Calculated properties

Within PET-MAD-S 1.6+D3(BJ) (machine-learned potential), HgLiPS4 [I-4, no. 82] is found to have a G_VRH of 10.69 GPa, a VRH-averaged elastic modulus E of 28.61 GPa, an elastic constant C11 of 37.15 GPa, an elastic constant C12 of 20.35 GPa, an elastic constant C13 of 28.28 GPa and an elastic constant C33 of 42.87 GPa.

Within SevenNet-l3i5 (machine-learned potential), CoMo4Rh [F-43m, no. 216] (lattice parameters set to Cr4CoRh values) is found to have a G_VRH of 105.1 GPa, a VRH-averaged elastic modulus E of 302.7 GPa, an elastic constant C11 of 981.8 GPa, an elastic constant C12 of 777.8 GPa, an elastic constant C44 of 107.2 GPa and a Poisson's ratio νH in the Hill approximation of 0.440.

ordered Sn0.5Ge0.1875Si0.3125 [Pm, no. 6] was studied in PET-OMAD-S (machine-learned potential), where its G_VRH equals 23.67 GPa, its VRH-averaged elastic modulus E equals 61.90 GPa, its Poisson's ratio νH in the Hill approximation equals 0.307, its empirically predicted hardness HV equals 3.574 GPa, its polycrystalline longitudinal sound velocity equals 4.123 km/s and its speed of sound (shear waves, polycrystal) equals 2.174 km/s.

Al6Ba4O12Te [I-43m, no. 217] was studied in PBEsol, where its G_VRH equals 39.46 GPa, its VRH-averaged elastic modulus E equals 102.8 GPa, its elastic constant C11 equals 125.1 GPa, its elastic constant C12 equals 67.18 GPa and its elastic constant C44 equals 48.55 GPa.

Within r2SCAN, CCo3Ga [Pm-3m, no. 221] is found to have a G_VRH of 111.4 GPa, a VRH-averaged elastic modulus E of 291.3 GPa, an elastic constant C11 of 467.0 GPa, an elastic constant C12 of 144.5 GPa, an elastic constant C44 of 86.68 GPa and a Poisson's ratio νH in the Hill approximation of 0.307.

Within PBEsol, AuIn3P2Te2 [P-4m2, no. 115] is found to have a G_VRH of 20.75 GPa, a VRH-averaged elastic modulus E of 55.66 GPa, an elastic constant C11 of 87.56 GPa, an elastic constant C12 of 37.21 GPa, an elastic constant C13 of 49.49 GPa and an elastic constant C33 of 77.66 GPa.

Within SevenNet-0 (machine-learned potential), MnO4Ti [P2_1/c, no. 14] is found to have a G_VRH of 75.28 GPa, a VRH-averaged elastic modulus E of 196.3 GPa, a Poisson's ratio νH in the Hill approximation of 0.303, a polycrystalline longitudinal sound velocity of 7.693 km/s, a speed of sound (shear waves, polycrystal) of 4.086 km/s and a θD from elastic constants of 626.1 K.

Within PBEsol, ordered Mg0.5Hg0.5S0.25Se0.75 [P3m1, no. 156] is found to have a G_VRH of 14.29 GPa, a VRH-averaged elastic modulus E of 39.23 GPa, an elastic constant C11 of 72.19 GPa, an elastic constant C12 of 45.41 GPa, an elastic constant C13 of 37.07 GPa and an elastic constant C33 of 77.97 GPa.

Ga3Pt4Sr2Ti [P-4m2, no. 115] was studied in SevenNet-l3i5 (machine-learned potential), where its G_VRH equals 18.09 GPa, its VRH-averaged elastic modulus E equals 51.11 GPa, its elastic constant C11 equals 114.0 GPa, its elastic constant C12 equals 78.65 GPa, its elastic constant C13 equals 93.42 GPa and its elastic constant C33 equals 134.4 GPa.

Within EAM (force field), Ti6Co5Ni [Immm] is found to have a G_VRH of 31.45 GPa, a VRH-averaged elastic modulus E of 87.26 GPa, a Poisson's ratio νH in the Hill approximation of 0.387, a polycrystalline longitudinal sound velocity of 5.227 km/s, a speed of sound (shear waves, polycrystal) of 2.243 km/s and a θD from elastic constants of 311.8 K.

Al2As3In [Imm2, no. 44] was studied in SevenNet-0+D3(BJ) (machine-learned potential), where its G_VRH equals 24.66 GPa, its VRH-averaged elastic modulus E equals 65.44 GPa, its Poisson's ratio νH in the Hill approximation equals 0.327, its empirically predicted hardness HV equals 3.724 GPa, its polycrystalline longitudinal sound velocity equals 4.641 km/s and its speed of sound (shear waves, polycrystal) equals 2.354 km/s.

Nb4Zn3 [P6/mmm] (on the lattice of Nb4Al3) was studied in PBEsol, where its G_VRH equals 90.94 GPa, its VRH-averaged elastic modulus E equals 224.3 GPa, its elastic constant C11 equals 263.7 GPa, its elastic constant C12 equals 64.92 GPa, its elastic constant C13 equals 80.26 GPa and its elastic constant C33 equals 286.4 GPa.

H6Rb3Tc [Fm-3m, no. 225] was studied in PBEsol, where its G_VRH equals 13.97 GPa, its VRH-averaged elastic modulus E equals 34.95 GPa, its elastic constant C11 equals 50.23 GPa, its elastic constant C12 equals 9.96 GPa, its elastic constant C44 equals 10.90 GPa and its Poisson's ratio νH in the Hill approximation equals 0.251.

Cs3H2F [P-3m1] was studied in PET-MAD-S 1.6 (machine-learned potential), where its G_VRH equals 8.42 GPa, its VRH-averaged elastic modulus E equals 20.71 GPa, its relative energy E_rel (reference: Cmcm structure) equals -3.21 meV per atom, its Poisson's ratio νH in the Hill approximation equals 0.231, its polycrystalline longitudinal sound velocity equals 2.497 km/s and its speed of sound (shear waves, polycrystal) equals 1.478 km/s.

Within PET-OMAD-S+D3(BJ) (machine-learned potential), CaP4 [P2_1/c, no. 14] is found to have a G_VRH of 21.75 GPa, a VRH-averaged elastic modulus E of 57.44 GPa, a Poisson's ratio νH in the Hill approximation of 0.320, a polycrystalline longitudinal sound velocity of 5.701 km/s, a speed of sound (shear waves, polycrystal) of 2.931 km/s and a θD from elastic constants of 351.4 K.

Within SevenNet-l3i5 (machine-learned potential), ErHS [P-6m2, no. 187] is found to have a G_VRH of 56.26 GPa, a VRH-averaged elastic modulus E of 139.9 GPa, an elastic constant C11 of 186.5 GPa, an elastic constant C12 of 84.26 GPa, an elastic constant C13 of 27.72 GPa and an elastic constant C33 of 175.4 GPa.